DFT-PBEsol predicts that tetragonal ScAgZr2O6 (space group I-42m) (constrained to the ScAgTi2O6 lattice) has a conduction-band effective mass of 0.53 m_0.